r2SCAN predicts that an O atom (bonded to 2 In and 1 Ga; 2.94 Å from the defect) at an O vacancy holding one H (charge +1; as H on metal; the missing O was bonded to 1 In, 1 Ga and 1 Zn; nearest metals In at 2.1 Å, Zn at 2.4 Å, Ga at 3.3 Å, In at 3.5 Å and Zn at 3.7 Å) in low-density a-InGaZnO4 model with ρ = 5.24 g·cm⁻³ (remark: such values missed their lab check; a learned potential made the glass; includes a lasting rearrangement of the glass) has an oxygen-17 quadrupolar coupling C_Q of 5.38 MHz and an EFG tensor asymmetry of 0.72.